Cu2O(100) with 5.6×10¹⁴ cm⁻² bridging OH (copper native oxide model), reaction [C2H3O2]* + MoCl5 → Cl* + [C2H3O2]MoCl4* at a full inhibitor layer of acetic acid (bound by AcOH + OH* → C2H3O2* + H2O; 5.6 per nm²), 1.43 nm² periodic slab model by r2SCAN+rVV10 (remark: its electronic state is in doubt) -> Bader net atomic charge of the reacting Cu at the saddle point 0.68 e, Bader net atomic charge of the reacting O at the saddle point -1.26 e, Bader net atomic charge of the reacting Mo at the saddle point 1.95 e, Bader net atomic charge of the reacting Cl at the saddle point -0.61 e
clean Cu(111), reaction Zr(NMe2)4 → C8H23N4Zr* + H* (by C-H scission; Zr(NMe2)4 = tetrakis(dimethylamido)zirconium), 0.88 nm² periodic slab model by r2SCAN+rVV10 (remark: crowded by its periodic images) -> Bader net atomic charge of the reacting Cu at the saddle point 0.06 e, Bader net atomic charge of the reacting C at the saddle point 0.57 e, Bader net atomic charge of the reacting H at the saddle point -0.22 e